Crystal & Symmetry & Functional & Modulus of rigidity (G) [GPa] & Elastic modulus (E) [GPa] \\
\hline
Na2ZnSi2O6 & Fdd2 & r2SCAN & 36 & 91 \\